Calculated properties

TiW(111) [bcc (111)] grown on NbPd3(101) by r2SCAN+rVV10 (remark: the work of separation and contact potential missed their lab checks) -> contact potential difference Φ(TiW) − Φ(NbPd3) 0.38 eV
C14H26MnO20S2 in P-1 by r2SCAN with spin–orbit coupling -> magnetocrystalline anisotropy constant 0.0040 MJ/m³, E_MAE 0.014 meV per magnetic atom
intermetallic Mn3Ni in P6_3/mmc by r2SCAN -> Curie–Weiss temperature -1130 K
B1 H1 Hg1 S1 in R3m by r2SCAN+rVV10 -> electric field gradient (EFG) V_zz at mercury nuclei 29.2 ×10²¹ V/m², quadrupole asymmetry parameter for mercury 0.00, magnitude of the Hg quadrupole coupling constant 273 MHz, frequency of the uppermost Hg NQR line 137 MHz